Relaxed structures from a DFT study of these cases:
- Ti on Al's site with added H near the interface of amorphous Al2O3 on amorphous InGaZnO4
- Ti on Al's site near the interface of amorphous Al2O3 on amorphous InGaZnO4

They can include metastable forms and reference structures, such as a clean host or a free molecule. Learned potentials proposed many of the starting structures, and made any amorphous part.

A periodic cell (Al51Ga20In20O158TiZn20, net moment 1 μB), relaxed in r2SCAN:
270
Lattice="11 0 0 0 11 0 0 0 25.6374" pbc="T T T"
O 7.567 9.492 0.202
O 0.268 9.925 0.231
Ga 8.28 3.772 0.316
In 2.554 3.951 0.505
O 5.681 7.194 0.633
Zn 6.95 0.266 0.682
Zn 3.537 0.545 0.674
In 9.401 9.092 1.05
Ga 5.676 5.308 1.07
O 8.949 5.349 1.09
In 3.555 7.521 1.079
O 1.373 7.729 1.124
O 5.841 3.236 1.161
In 10.938 6.147 1.175
O 3.822 5.394 1.303
O 3.078 2.201 1.646
O 9.069 2.676 1.598
Zn 10.974 2.898 1.649
O 3.327 9.822 1.593
O 0.394 0.973 1.736
Zn 1.449 9.646 1.845
O 0.929 4.476 2.176
O 5.817 0.296 2.338
O 8.783 10.617 2.436
O 9.646 7.552 2.529
Ga 5.781 2.127 2.565
O 6.375 5.554 2.85
Zn 8.436 5.825 2.963
Ga 10.359 0.299 3.087
O 4.267 7.7 3.086
Ga 2.832 2.021 3.447
Zn 8.849 2.88 3.509
O 0.397 9.732 3.51
In 4.247 9.879 3.497
O 1.043 6.711 3.709
O 7.145 2.106 3.817
O 4.584 2.687 3.892
Zn 4.974 4.699 3.975
Ga 1.319 4.87 3.987
Ga 10.729 7.981 3.979
In 7.36 10.921 4.106
O 2.893 0.363 4.191
O 9.379 4.554 4.244
O 1.607 3.006 4.348
Zn 2.859 7.118 4.291
In 6.016 7.319 4.277
O 6.013 9.385 4.447
O 10.093 1.47 4.48
O 3.195 5.186 4.587
O 7.927 6.876 4.954
Zn 1.584 10.181 5.077
O 2.949 8.831 5.152
O 8.758 10.043 5.431
Ga 5.738 2.432 5.487
O 6.178 4.245 5.523
Zn 0.149 2.934 5.671
O 10.649 8.116 5.785
O 6.591 0.89 5.932
O 0.853 4.907 5.934
In 8.304 4.984 5.956
O 5.063 6.823 6.124
In 2.808 4.085 6.431
In 9.764 0.519 6.453
In 8.637 8.219 6.535
O 4.172 2.368 6.602
Zn 0.267 6.533 6.776
O 0.803 10.727 6.78
O 9.766 2.611 7.048
In 3.874 8.28 6.954
Zn 2.786 0.922 7.091
O 1.539 2.514 7.186
Zn 5.689 5.38 7.328
O 4.165 10.385 7.344
O 9.365 6.318 7.398
O 1.728 7.673 7.653
In 6.361 10.813 7.659
O 7.45 4.405 7.783
O 7.055 8.813 7.782
Ga 0.795 9.281 7.965
O 8.452 0.403 8.129
O 4.046 4.529 8.106
In 8.107 2.543 8.491
O 6.096 1.847 8.646
Ga 4.438 2.688 8.552
In 0.246 3.042 8.771
O 10.141 9.044 8.794
Zn 8.489 5.569 9.046
O 3.35 1.164 9.12
O 4.228 8.286 9.061
O 6.037 6.096 9.243
Ga 3.892 10.18 9.259
O 1.975 9.766 9.387
O 9.446 3.85 9.648
Zn 2.264 7.577 9.6
In 6.378 8.132 9.642
O 10.926 1.199 9.723
O 5.714 10.348 9.875
O 1.682 3.885 10.021
In 9.377 10.867 9.966
Zn 1.666 0.552 10.081
Ga 4.712 5.259 10.203
O 4.582 3.391 10.393
O 0.517 6.91 10.448
O 8.354 7.066 10.388
Ga 10.023 7.931 10.375
Zn 6.136 1.277 10.545
O 8.088 1.484 10.577
O 3.236 6.351 10.731
Ga 2.926 3.013 11.165
O 9.83 9.446 11.468
In 9.193 2.877 11.608
In 1.204 5.283 11.587
O 2.259 1.398 11.696
O 3.508 9.298 11.735
Ga 4.308 7.428 11.917
O 5.442 5.838 11.963
O 6.031 8.382 12.01
Zn 7.48 6.197 12.052
O 5.208 1.108 12.193
Zn 5.196 10.217 12.21
O 0.018 3.406 12.325
O 8.11 4.438 12.431
O 2.774 4.198 12.565
O 10.178 0.822 12.835
Ga 0.918 1.513 12.907
Ga 2.454 9.101 13.245
Ga 10.565 9.909 13.155
O 0.705 8.357 13.337
Zn 4.357 4.837 13.378
O 0.369 5.62 13.543
O 3.384 7.363 13.48
Ga 5.856 1.869 13.679
O 7.724 2.035 13.788
O 8.093 7.227 13.783
Ga 6.672 8.371 13.84
O 1.401 10.737 13.754
O 5.771 3.664 13.917
Al 7.641 3.868 14.034
Al 0.028 3.976 14.106
O 6.287 10.131 14.106
O 0.946 2.475 14.406
Al 0.615 7.034 14.504
O 9.546 9.98 14.695
O 9.383 3.713 14.813
In 9.269 1.103 14.89
O 3.131 9.287 15.049
O 7.244 5.24 15.14
O 4.052 5.666 15.315
Al 3.624 7.513 15.303
O 5.687 7.56 15.311
O 5.266 1.39 15.408
Al 1.913 10.477 15.516
Ti 8.507 6.606 15.644
O 1.931 6.777 15.609
O 10.237 7.322 15.581
Al 6.178 10.898 15.699
O 3.028 3.396 15.857
Al 5.681 5.655 15.919
O 0.621 4.291 16.012
Al 2.401 5.061 16.045
Al 1.392 2.519 16.12
Al 9.869 9.034 16.178
O 7.796 0.309 16.283
O 2.219 0.975 16.297
O 0.548 9.67 16.338
Al 4.549 2.733 16.427
O 8.153 8.315 16.355
O 10.518 1.899 16.536
Al 9.789 3.621 16.65
O 5.506 9.733 16.819
O 5.635 4.093 16.874
O 8.927 5.223 17.045
Al 6.465 8.21 16.96
O 8.045 2.846 17.201
O 6.641 6.388 17.348
O 3.889 7.67 17.281
Al 7.28 4.397 17.521
Al 7.845 1.205 17.802
O 2.455 5.245 17.817
O 2.75 10.196 17.776
O 4.248 1.911 17.945
Al 4.173 9.305 17.874
Al 1.029 9.622 18.05
O 1.517 2.603 18.054
Al 2.61 1.048 18.16
Al 2.688 6.886 18.352
O 10.129 9.131 18.404
O 10.286 3.564 18.475
O 1.336 7.977 18.549
Al 10.841 1.821 18.612
O 6.444 0.548 18.655
Al 1.13 4.326 18.654
O 6.727 8.487 18.717
O 0.826 0.228 18.804
O 9.277 0.861 18.768
O 0.102 5.773 18.893
Al 7.205 6.776 19.147
Al 9.439 5.075 19.221
Al 10.672 7.464 19.246
O 7.49 4.773 19.266
O 8.936 6.867 19.332
Al 5.081 1.521 19.488
O 4.545 9.339 19.647
Al 9.46 10.32 19.609
Al 6.361 9.973 19.796
O 3.285 0.908 19.928
O 3.437 6.744 19.945
O 1.861 4.255 20.34
O 5.931 6.378 20.327
O 0.416 1.943 20.422
O 5.987 2.81 20.443
O 7.983 10.172 20.488
Al 0.964 0.224 20.69
Al 6.137 4.622 20.777
Al 4.838 7.762 20.753
O 2.042 9.764 20.828
O 5.54 0.357 20.882
O 9.756 4.722 20.938
O 0.089 7.507 20.977
O 10.439 10.364 21.035
Al 3.73 10.471 20.96
Al 2.932 5.482 21.067
Al 1.271 3.008 21.474
O 6.202 8.771 21.451
O 4.359 4.572 21.624
Al 6.587 1.664 21.823
Al 0.033 5.809 21.803
Al 1.642 8.194 21.764
O 3.6 8.267 22
O 1.801 6.302 22.146
Al 7.583 9.623 22.127
O 8.253 2.351 22.248
O 7.176 4.867 22.282
Al 8.862 4.21 22.392
O 0.982 0.492 22.502
O 2.668 2.474 22.498
O 0.417 3.994 22.633
Al 10.595 10.257 22.845
O 3.844 10.941 22.763
Al 4.123 3.379 22.919
O 6.964 0.105 22.991
O 9.054 9.093 22.973
O 5.593 2.409 23.118
O 9.762 5.964 23.073
Al 2.446 0.87 23.3
O 0.755 8.881 23.262
O 5.009 6.449 23.555
Al 4.129 7.919 23.631
Al 6.563 5.771 23.696
Al 5.331 10.839 23.743
Al 9.261 7.481 23.761
Al 8.705 1.747 23.873
O 9.993 0.545 24.167
O 9.302 3.563 24.198
O 7.56 7.182 24.178
O 5.344 9.131 24.241
Al 0.09 3.948 24.333
O 4.043 3.486 24.683
O 2.811 8.053 24.757
O 2.131 0.547 24.958
Al 5.701 2.654 25.017
Al 1.028 8.408 25.007
O 6.678 4.618 25.078
O 5.184 0.822 25.224
O 7.492 1.963 25.169
O 0.981 5.165 25.211
O 10.255 7.676 25.217
Al 6.545 8.237 25.197
O 0.567 2.586 25.342
Al 0.429 0.753 25.506

A periodic cell (Al51Ga20In20O158TiZn20, charge +1), relaxed in r2SCAN:
270
Lattice="11 0 0 0 11 0 0 0 25.6374" pbc="T T T"
O 7.565 9.488 0.222
O 0.266 9.923 0.247
Ga 8.286 3.763 0.318
In 2.563 3.95 0.507
Zn 6.931 0.26 0.667
Zn 3.533 0.543 0.667
O 5.689 7.197 0.655
Ga 5.683 5.31 1.074
O 8.957 5.338 1.105
In 3.561 7.516 1.081
O 1.377 7.726 1.137
In 9.4 9.088 1.054
O 5.847 3.234 1.172
In 10.941 6.145 1.17
O 3.829 5.389 1.323
O 9.074 2.668 1.609
Zn 10.98 2.898 1.646
O 3.332 9.826 1.604
O 0.405 0.974 1.746
O 3.083 2.197 1.652
Zn 1.455 9.645 1.847
O 0.925 4.476 2.193
O 5.829 0.289 2.353
O 9.65 7.548 2.541
O 8.799 10.6 2.465
Ga 5.791 2.121 2.569
O 6.382 5.558 2.864
Zn 8.445 5.818 2.966
Ga 10.372 0.298 3.093
O 4.276 7.703 3.093
Ga 2.842 2.015 3.449
Zn 8.853 2.878 3.51
O 0.409 9.73 3.52
In 4.26 9.88 3.498
O 1.05 6.71 3.734
O 7.152 2.1 3.829
O 4.595 2.681 3.897
Zn 4.98 4.691 3.971
Ga 1.333 4.868 3.992
Ga 10.737 7.982 3.982
In 7.369 10.914 4.111
O 2.908 0.363 4.207
O 9.37 4.546 4.263
Zn 2.868 7.118 4.29
In 6.021 7.318 4.277
O 1.633 3.006 4.368
O 10.106 1.463 4.494
O 6.018 9.383 4.464
O 3.206 5.186 4.593
O 7.925 6.879 4.972
Zn 1.596 10.179 5.078
O 2.957 8.828 5.16
Ga 5.753 2.424 5.487
O 6.183 4.241 5.529
O 8.759 10.04 5.452
Zn 0.155 2.927 5.672
O 10.648 8.111 5.789
O 6.617 0.891 5.946
O 0.861 4.896 5.943
In 8.295 4.987 5.964
O 5.073 6.823 6.127
In 2.817 4.056 6.414
In 9.768 0.516 6.46
In 8.647 8.214 6.549
O 4.188 2.349 6.603
Zn 0.274 6.527 6.766
O 0.801 10.716 6.775
In 3.885 8.278 6.953
Zn 2.806 0.915 7.096
O 9.778 2.598 7.056
O 1.548 2.495 7.187
Zn 5.684 5.373 7.332
O 4.176 10.378 7.34
O 9.372 6.31 7.402
O 1.733 7.671 7.648
In 6.375 10.804 7.662
O 7.458 4.398 7.79
O 7.069 8.802 7.794
Ga 0.802 9.277 7.963
O 8.466 0.394 8.137
O 4.043 4.516 8.082
In 8.118 2.537 8.5
Ga 4.451 2.689 8.553
O 6.11 1.848 8.652
In 0.257 3.029 8.775
O 10.148 9.041 8.786
O 3.374 1.151 9.122
Zn 8.499 5.557 9.055
O 4.237 8.282 9.056
O 6.034 6.091 9.24
Ga 3.907 10.174 9.258
O 1.986 9.759 9.377
Zn 2.267 7.568 9.592
O 10.958 1.17 9.682
O 9.457 3.833 9.65
In 6.378 8.124 9.65
O 5.743 10.337 9.839
O 1.684 3.891 10.011
In 9.401 10.87 9.97
Zn 1.693 0.54 10.09
Ga 4.725 5.264 10.229
O 4.581 3.4 10.383
O 0.513 6.903 10.431
O 8.354 7.069 10.374
Ga 10.025 7.93 10.369
Zn 6.152 1.249 10.542
O 8.104 1.472 10.572
O 3.243 6.359 10.728
Ga 2.928 3.024 11.162
O 9.823 9.444 11.456
In 9.189 2.859 11.634
In 1.193 5.281 11.586
O 2.266 1.408 11.692
O 3.51 9.315 11.728
Ga 4.31 7.439 11.917
O 5.447 5.85 11.968
O 6.032 8.394 11.988
Zn 7.492 6.211 12.072
O 5.217 1.11 12.179
O 0.02 3.415 12.316
Zn 5.18 10.223 12.262
O 8.11 4.443 12.411
O 2.778 4.213 12.553
O 10.183 0.826 12.806
Ga 0.927 1.511 12.91
Ga 2.45 9.109 13.241
Ga 10.562 9.915 13.151
O 0.699 8.363 13.319
Zn 4.351 4.848 13.391
O 0.362 5.628 13.532
O 3.382 7.376 13.473
Ga 5.861 1.878 13.666
O 1.398 10.742 13.749
O 7.735 2.044 13.752
O 8.104 7.251 13.758
Ga 6.679 8.377 13.837
O 5.775 3.671 13.898
Al 7.641 3.881 14.019
Al 0.028 3.984 14.105
O 6.273 10.136 14.097
O 0.944 2.481 14.398
Al 0.61 7.043 14.495
O 9.545 9.996 14.687
O 9.379 3.714 14.803
In 9.267 1.116 14.888
O 3.134 9.298 15.038
O 7.241 5.267 15.105
O 4.054 5.677 15.307
Al 3.624 7.524 15.301
O 5.687 7.572 15.302
O 5.265 1.401 15.391
Al 1.917 10.483 15.521
O 1.931 6.786 15.595
O 10.232 7.332 15.569
Ti 8.507 6.608 15.651
Al 6.169 10.907 15.695
O 3.027 3.408 15.847
Al 5.686 5.667 15.911
O 0.617 4.3 15.997
Al 2.397 5.072 16.04
Al 1.391 2.528 16.115
Al 9.867 9.043 16.172
O 7.789 0.323 16.27
O 2.222 0.987 16.29
O 8.151 8.327 16.345
O 0.546 9.677 16.33
Al 4.547 2.742 16.419
O 10.517 1.907 16.527
Al 9.787 3.626 16.646
O 5.503 9.742 16.816
O 5.642 4.101 16.857
O 8.921 5.23 17.025
Al 6.465 8.22 16.958
O 8.046 2.852 17.195
O 6.649 6.396 17.337
O 3.887 7.677 17.276
Al 7.278 4.399 17.526
Al 7.845 1.209 17.798
O 2.451 5.254 17.811
O 2.748 10.202 17.761
O 4.252 1.921 17.937
Al 4.171 9.311 17.873
O 1.514 2.611 18.048
Al 1.026 9.627 18.045
Al 2.611 1.057 18.154
Al 2.689 6.892 18.352
O 10.129 9.136 18.399
O 10.283 3.572 18.471
O 1.337 7.984 18.549
Al 10.842 1.827 18.613
O 6.445 0.554 18.653
Al 1.134 4.332 18.657
O 6.725 8.492 18.715
O 0.829 0.233 18.802
O 9.278 0.864 18.761
O 0.104 5.776 18.899
Al 7.208 6.782 19.147
Al 9.442 5.078 19.234
Al 10.675 7.469 19.248
O 7.495 4.78 19.265
O 8.939 6.871 19.33
Al 5.083 1.531 19.484
O 4.544 9.346 19.646
Al 9.46 10.324 19.606
Al 6.361 9.98 19.796
O 3.29 0.917 19.92
O 3.439 6.746 19.944
O 1.867 4.257 20.342
O 5.934 6.384 20.328
O 0.418 1.948 20.421
O 5.987 2.819 20.446
O 7.984 10.176 20.487
Al 0.962 0.227 20.689
Al 6.137 4.63 20.785
Al 4.838 7.768 20.751
O 2.048 9.772 20.834
O 5.542 0.366 20.882
O 9.757 4.726 20.947
O 0.091 7.512 20.981
O 10.44 10.364 21.033
Al 3.734 10.484 20.955
Al 2.933 5.487 21.07
Al 1.274 3.01 21.476
O 6.199 8.779 21.454
O 4.362 4.582 21.636
Al 6.588 1.671 21.823
Al 0.035 5.814 21.808
Al 1.645 8.197 21.766
O 3.6 8.257 22.006
Al 7.585 9.627 22.126
O 1.801 6.303 22.15
O 8.255 2.356 22.254
O 7.178 4.871 22.291
Al 8.864 4.21 22.399
O 0.977 0.496 22.503
O 2.671 2.475 22.504
O 0.418 3.992 22.637
Al 10.595 10.257 22.842
O 3.845 10.942 22.763
Al 4.125 3.382 22.923
O 6.969 0.11 22.996
O 9.054 9.095 22.977
O 5.595 2.412 23.125
O 9.768 5.964 23.084
Al 2.444 0.868 23.299
O 0.757 8.883 23.27
O 5.013 6.451 23.591
Al 4.13 7.92 23.636
Al 6.569 5.772 23.705
Al 5.333 10.839 23.74
Al 9.264 7.483 23.764
Al 8.703 1.74 23.875
O 9.994 0.543 24.177
O 9.305 3.56 24.211
O 7.566 7.181 24.191
Al 0.095 3.944 24.336
O 5.345 9.135 24.25
O 4.048 3.486 24.692
O 2.814 8.057 24.769
O 2.128 0.539 24.958
Al 5.704 2.656 25.02
Al 1.031 8.411 25.011
O 6.684 4.619 25.092
O 5.186 0.821 25.229
O 7.494 1.962 25.177
O 0.989 5.158 25.221
O 10.257 7.675 25.227
Al 6.544 8.235 25.202
O 0.574 2.585 25.351
Al 0.427 0.751 25.507

A periodic cell (Al51Ga20In20O158TiZn20, charge +1), relaxed in r2SCAN:
270
Lattice="11 0 0 0 11 0 0 0 25.6374" pbc="T T T"
O 7.569 9.485 0.218
O 0.268 9.911 0.231
Ga 8.29 3.749 0.329
In 2.565 3.948 0.518
Zn 6.947 0.254 0.699
Zn 3.543 0.543 0.687
O 5.694 7.185 0.656
Ga 5.686 5.301 1.083
O 8.96 5.327 1.101
In 3.566 7.515 1.086
O 1.381 7.721 1.136
In 9.405 9.088 1.053
O 5.846 3.227 1.178
In 10.944 6.139 1.179
O 3.833 5.387 1.326
O 9.082 2.657 1.615
O 3.332 9.822 1.611
O 0.398 0.957 1.744
O 3.086 2.196 1.662
Zn 10.988 2.885 1.657
Zn 1.453 9.649 1.838
O 0.93 4.47 2.184
O 5.818 0.291 2.364
O 9.643 7.543 2.529
O 8.777 10.603 2.457
Ga 5.781 2.124 2.582
O 6.387 5.555 2.865
Zn 8.44 5.816 2.961
Ga 10.352 0.299 3.092
O 4.29 7.701 3.091
Ga 2.842 2.024 3.46
Zn 8.852 2.878 3.516
O 0.392 9.73 3.496
In 4.249 9.883 3.509
O 1.046 6.705 3.711
O 7.148 2.108 3.83
O 4.592 2.692 3.909
Zn 4.982 4.702 3.979
Ga 1.326 4.867 3.989
Ga 10.735 7.978 3.963
In 7.359 10.929 4.128
O 2.904 0.376 4.223
O 1.605 3.006 4.343
O 9.376 4.552 4.256
Zn 2.868 7.11 4.269
In 6.027 7.327 4.285
O 10.088 1.462 4.493
O 6.008 9.396 4.48
O 3.2 5.182 4.583
O 7.931 6.89 4.966
O 2.931 8.833 5.113
Zn 1.567 10.184 5.058
Ga 5.75 2.45 5.508
O 6.185 4.265 5.537
O 8.751 10.066 5.465
Zn 0.143 2.929 5.654
O 10.648 8.131 5.76
O 0.865 4.912 5.938
O 6.639 0.93 5.965
In 8.305 5 5.958
O 5.047 6.824 6.112
In 2.817 4.085 6.423
In 9.746 0.534 6.492
In 8.656 8.232 6.544
O 4.189 2.388 6.608
Zn 0.3 6.563 6.744
O 0.791 10.754 6.744
In 3.877 8.316 6.905
Zn 2.813 0.943 7.031
O 9.762 2.618 7.045
O 1.546 2.508 7.146
Zn 5.669 5.383 7.345
O 4.16 10.421 7.269
O 9.403 6.33 7.384
O 1.728 7.726 7.623
In 6.388 10.835 7.668
O 7.472 4.421 7.783
O 7.052 8.81 7.753
Ga 0.81 9.336 7.946
O 4.018 4.527 8.111
O 8.457 0.429 8.188
In 8.105 2.566 8.535
Ga 4.413 2.708 8.598
O 6.09 1.921 8.682
In 0.262 3.016 8.726
O 10.126 9.121 8.707
Zn 8.53 5.542 9.02
O 4.212 8.344 8.993
O 3.341 1.171 9.092
O 5.974 6.088 9.229
Ga 3.912 10.246 9.188
O 1.99 9.802 9.369
O 10.973 1.158 9.631
O 9.511 3.855 9.632
Zn 2.32 7.699 9.58
In 6.328 8.137 9.594
O 5.731 10.411 9.746
O 1.665 3.879 9.991
Zn 1.706 0.572 10.112
In 9.376 10.971 10.07
Ga 4.686 5.266 10.236
Ga 9.965 7.941 10.166
O 8.356 7.037 10.266
O 0.528 7.054 10.394
O 4.492 3.406 10.451
Zn 6.149 1.254 10.56
O 8.103 1.591 10.605
O 3.217 6.407 10.707
Ga 2.837 3.081 11.255
In 1.238 5.408 11.407
O 9.695 9.362 11.394
In 9.299 3.001 11.647
O 2.2 1.451 11.726
O 6.055 8.318 11.722
O 3.516 9.306 11.815
Ga 4.336 7.464 11.936
O 5.399 5.822 11.981
Zn 7.402 6.333 11.973
O 5.287 0.979 12.222
Zn 5.318 10.068 12.342
O 10.937 4.061 12.36
O 8.023 4.512 12.353
O 2.671 4.349 12.597
O 10.119 1.2 12.692
Ga 0.945 1.24 13.027
Ga 9.883 8.885 13.159
Ga 2.398 9.08 13.282
Zn 4.308 4.897 13.405
O 0.625 8.209 13.44
O 3.368 7.33 13.484
O 8.475 7.553 13.487
Ga 5.857 1.845 13.678
O 7.713 2.112 13.825
O 1.521 10.702 13.837
O 5.705 3.654 13.897
Al 7.518 3.929 13.928
O 6.365 10.072 14.145
Al 0.019 4.062 14.153
O 10.64 5.831 14.186
O 0.922 2.526 14.286
Ga 7.147 8.444 14.416
O 9.502 9.918 14.614
In 9.277 1.02 14.718
O 9.301 3.898 14.876
O 7.304 5.486 14.893
Al 0.569 7.158 14.86
O 3.085 9.203 15.106
O 4.119 5.652 15.341
Ti 9.101 5.969 15.324
Al 3.681 7.487 15.302
O 5.701 7.549 15.345
O 5.297 1.345 15.404
Al 1.917 10.438 15.586
O 1.996 6.712 15.661
Al 6.21 10.865 15.745
O 3.07 3.35 15.819
Al 5.788 5.713 15.884
Al 1.379 2.508 16.038
O 0.703 4.263 15.982
O 10.209 7.427 15.952
Al 2.489 5.008 16.068
O 7.967 8.494 16.166
O 7.856 0.302 16.266
O 2.208 0.984 16.283
Al 9.704 9.109 16.297
O 10.467 1.874 16.369
Al 4.603 2.716 16.384
O 0.451 9.733 16.351
Al 9.677 3.455 16.714
O 5.744 4.068 16.725
O 5.505 9.711 16.859
O 8.917 5.143 17.022
Al 6.469 8.146 17.028
O 8.012 2.823 17.281
O 3.904 7.65 17.307
O 6.593 6.318 17.445
Al 7.246 4.393 17.607
O 2.713 10.181 17.722
Al 7.871 1.161 17.807
O 2.499 5.203 17.838
O 4.275 1.935 17.926
Al 4.147 9.294 17.868
O 1.487 2.568 18.044
Al 0.984 9.612 18.043
Al 2.626 1.055 18.129
Al 2.69 6.866 18.348
O 10.069 9.121 18.408
O 10.266 3.496 18.485
O 1.311 7.955 18.507
O 6.461 0.523 18.649
Al 1.159 4.294 18.643
Al 10.875 1.793 18.727
O 0.825 0.197 18.845
O 9.306 0.841 18.778
O 6.783 8.462 18.759
O 0.102 5.715 18.864
Al 7.215 6.742 19.183
Al 10.671 7.415 19.221
O 7.518 4.733 19.328
Al 9.458 5.02 19.278
O 8.953 6.806 19.342
Al 5.096 1.509 19.475
O 4.55 9.323 19.639
Al 9.457 10.303 19.641
Al 6.369 9.952 19.804
O 3.311 0.886 19.887
O 3.425 6.736 19.951
O 1.87 4.233 20.344
O 5.932 6.354 20.359
O 0.44 1.912 20.479
O 5.983 2.796 20.453
O 7.981 10.19 20.519
Al 0.977 0.178 20.724
Al 6.13 4.603 20.821
Al 4.838 7.747 20.755
O 2.07 9.741 20.837
O 5.544 0.345 20.878
O 9.791 4.673 20.975
O 0.119 7.462 20.951
Al 3.754 10.468 20.953
Al 2.937 5.468 21.074
O 10.449 10.325 21.055
Al 1.298 3.001 21.501
O 6.201 8.762 21.456
O 4.359 4.557 21.646
Al 6.586 1.647 21.832
Al 0.055 5.787 21.832
Al 1.659 8.165 21.766
O 3.61 8.231 22.013
Al 7.578 9.612 22.146
O 1.816 6.281 22.168
O 8.253 2.335 22.26
O 7.182 4.851 22.31
Al 8.861 4.188 22.418
O 0.993 0.442 22.531
O 2.686 2.438 22.508
O 0.462 3.99 22.663
O 3.858 10.92 22.766
Al 4.127 3.361 22.939
Al 10.596 10.225 22.867
O 6.963 0.095 23.007
O 9.051 9.075 22.989
O 5.601 2.399 23.133
O 9.77 5.95 23.084
Al 2.458 0.837 23.315
O 0.751 8.836 23.266
O 5.013 6.424 23.597
Al 4.137 7.897 23.644
Al 6.571 5.757 23.722
Al 9.267 7.464 23.775
Al 5.335 10.821 23.76
Al 8.705 1.724 23.882
O 9.995 0.528 24.18
O 9.314 3.544 24.208
O 7.568 7.167 24.198
O 5.352 9.114 24.254
Al 0.102 3.935 24.352
O 4.048 3.47 24.702
O 2.821 8.048 24.771
O 2.14 0.53 24.976
Al 5.708 2.642 25.031
Al 1.035 8.387 25.014
O 6.69 4.604 25.102
O 5.192 0.808 25.241
O 7.5 1.952 25.187
O 0.991 5.156 25.227
O 10.258 7.661 25.234
Al 6.552 8.224 25.212
O 0.579 2.573 25.357
Al 0.433 0.742 25.51
